With r2SCAN meta-GGA, we obtain for a Zn atom (bonded to 4 O; 3.33 Å from the defect) at interstitial H (charge -1; as a hydroxyl; nearest metals Ga at 2.4 Å, Zn at 2.6 Å, In at 2.8 Å, Zn at 3.3 Å and Zn at 3.4 Å) in low-density a-InGaZnO4 (ρ = 4.75 g/cm³) (remark: such values missed their lab check; a learned potential made the glass; metals trap two of the electrons, and in HSE06 such forms are almost never as stable as charge +1; includes a lasting rearrangement of the glass) a C_Q(⁶⁷Zn) of 17.3 MHz and an asymmetry η_Q of the quadrupole coupling tensor of 0.74.
Calculations on a Zn atom (bonded to 4 O; 3.82 Å from the defect) at an O vacancy (charge +2; the missing O was bonded to 1 In and 3 Zn; nearest metals Zn at 1.8 Å, Zn at 2.7 Å, In at 3.1 Å, Zn at 3.5 Å and Ga at 3.6 Å) in amorphous indium gallium zinc oxide with an atomic ratio of In:Ga:Zn = 2:1:2 with HSE06 on r²SCAN geometries (remark: such values missed their lab check; a learned potential made the glass; includes a lasting rearrangement of the glass) yield a C_Q(⁶⁷Zn) of 20.0 MHz.
Calculations on a Zn atom (bonded to 4 O at 1.85 to 2.06 Å) in non-crystalline In-Zn oxide of metal composition In:Zn = 1:3 (sample 4, generated by quenching, no defect introduced) with HSE06 on r²SCAN geometries (remark: such values missed their lab check; a learned potential made the glass) yield a C_Q(⁶⁷Zn) of -33.6 MHz.
Calculations on a Zn atom (bonded to 4 O; 3.92 Å from the defect) at an O vacancy holding one H (charge +1; as H on metal; the missing O was bonded to 2 In and 2 Zn; nearest metals Zn at 1.9 Å, In at 2.1 Å, In at 2.9 Å, Zn at 3.1 Å and Ga at 3.1 Å) in amorphous indium gallium zinc oxide with an atomic ratio of In:Ga:Zn = 3:1:2 with HSE06 on r²SCAN geometries (remark: such values missed their lab check; a learned potential made the glass) yield a C_Q(⁶⁷Zn) of 29.0 MHz.
With LAK on r²SCAN geometries, we obtain for a Zn atom (bonded to 4 O; to 5 O without the defect; 2.54 Å from the defect) at an O vacancy holding two H (charge 0; as two H on metals; the missing O was bonded to 3 In and 1 Zn; nearest metals In at 2.0 Å, In at 2.5 Å, Zn at 2.5 Å, In at 2.7 Å and In at 2.8 Å) in amorphous indium gallium zinc oxide with an atomic ratio of In:Ga:Zn = 5:1:3 (remark: such values missed their lab check; a learned potential made the glass; includes a lasting rearrangement of the glass) a C_Q(⁶⁷Zn) of 42.9 MHz.